Computed values

Calculations on Ba2Pd4SnSb3 [P-4m2] with r²SCAN yield a density of states within about 0.4 eV of the Fermi energy of 0.500 states/eV per atom. With r²SCAN, we obtain for Cu2HgSiTe3S [Cm] an average volume per atom of 26 Å³/atom. With LDA, we obtain for a neutral Ag vacancy in CoNi2AgAl4 [P4/mmm] (32-atom cell, from the pure elements) (remark: doubtful: it includes the strain energy of another functional's geometry) a formation enthalpy of 0.5 eV. With SevenNet-0 (machine-learned potential), we obtain for ordered Ba0.75Ca0.25O [Pm-3m] a Voigt–Reuss–Hill shear modulus of 34.04 GPa, a polycrystalline Young's modulus (Hill) of 87.87 GPa, an elastic tensor component C11 of 115.8 GPa, an elastic tensor component C12 of 47.04 GPa, an elastic tensor component C44 of 33.81 GPa and a ν (Hill average) of 0.291. With optPBE-vdW, we obtain for Si_Al in Sc2VAlO6 [R3] (1-in-4 replacement) a M_tot per cell of 9 μ_B and a maximum site-projected spin moment of 1.929 μ_B. Calculations on ScRuCoP2 [I-4m2] with MACE-MPA-0 (machine-learned potential) yield an average volume per atom of 14 Å³/atom. With HSE, we obtain for S substituting for Br (2-fold site) in CsBr3 [R-3m] (1 in 24) a M_tot per cell of 1 μ_B and a maximum site-projected spin moment of 0.479 μ_B. Calculations on neutral Ga_Ru in Sr2RuGa [R3m] (supercell size: 28 atoms) with vdW-DF-cx yield a density of states within about 0.4 eV of the Fermi energy of 0.724 states/eV per atom. With r2SCAN+rVV10, we obtain for Sb substituting for Mo in TiMoS2Te2 [P-6m2] (1 in 4) a substitutional energy of 3.0 eV. With HISS, we obtain for CaCuSi2 [Cmcm] a density of states within about 0.4 eV of the Fermi energy of 0.210 states/eV per atom. With WC, we obtain for HfNb3C2N2 [Cm] a density of states within about 0.4 eV of the Fermi energy of 0.373 states/eV per atom. Calculations on the LiTbSe2 (11-20) surface [R-3m] (4.0 Å slab) with r²SCAN yield a surface energy γ of 0.5 J/m2. Calculations on the (11-20) surface of PbS [P63/mmc] (4.1 Å film) with LDA yield a surface energy γ of 0.4 J/m2. Calculations on neutral V_Sb in Au5AgSb [P4/mmm] (28-site supercell, all Δμ = 0 relative to the elemental phases) with r²SCAN yield a formation enthalpy of 0.8 eV. With r²SCAN, we obtain for ScTa2VRu4 [P4/mmm] an average volume per atom of 15 Å³/atom. Calculations on a (11-20) film of La2PdCuO6 (thickness of about 8 Å, with substitution of the outermost O by S) with GGA-PBEsol yield a nearest-neighbor distance averaged over all atoms of 2.078 Å, a distance between the outermost atomic planes of 9.017 Å and a distance from a substituted site to the nearest host atom in the film of 2.168 Å. Calculations on neutral Mg_La in MgLaPd [P-62m] (supercell size: 27 atoms) with revTPSS yield a density of states within about 0.4 eV of the Fermi energy of 0.718 states/eV per atom. With r²SCAN, we obtain for YAlSi [P-62m] a calculated VBM–CBM gap of 0.0 eV. With GGA-PBEsol, we obtain for VPd6Cu5 [Cmmm] (remark: without LO-TO splitting) a top zone-centre optical mode of 245 cm-1. Calculations on the IrF4 (0 1 0) surface [Fdd2] (16.7 Å slab) with GGA-PBEsol yield a WF of 7.3 eV. With GGA-PBEsol, we obtain for neutral La_Mg in MgLa2YO [P4/mmm] (supercell size: 40 atoms) a density of states within about 0.4 eV of the Fermi energy of 0.854 states/eV per atom. Calculations on Zr_Y (next to 1 Sc, 8 Y and 4 Zn) in Y2ScZn [P4mm] (1-in-16 replacement) with r²SCAN yield a substitutional energy of 0.5 eV. With mBEEF, we obtain for the AgSbS (1 0 0) surface [Pnma] (18.5 Å slab) (remark: doubtful: it includes the strain energy of another functional's geometry) a surface energy γ of 0.2 J/m2. With GGA-PBEsol, we obtain for Zr_Hf (13-fold site) in Hf3Pd4Ge2Si2 [C2/m] (1-in-9 replacement) a density of states within about 0.4 eV of the Fermi energy of 0.332 states/eV per atom.